With optB88-vdW//r2SCAN+rVV10, we obtain for hydridodimethylaluminium adsorbed on amorphous SiO2 with 4.1 OH per nm² (1.45 nm² cell) (remark: not checked against measurements; one patch of a glass that a learned potential made; the slab has a lower form) a molecular adsorption energy (negative if bound) of -1.30 eV. Calculations on HfCl4 adsorbed on a full inhibitor layer of butyltrihydroxysilane (bound by Si(nBu)(OH)3 + OH* → SiC4H11O3* + H2O; 4.2 per nm²) on amorphous HfO₂ with 6.7×10¹⁴ OH/cm² (A = 1.19 nm² per cell) with rev-vdW-DF2//r2SCAN+rVV10 (remark: not checked against measurements; includes a rearrangement of the surface; one patch of a glass that a learned potential made; the reference layer relaxed to a lower form) yield a molecular adsorption energy (negative if bound) of -0.45 eV.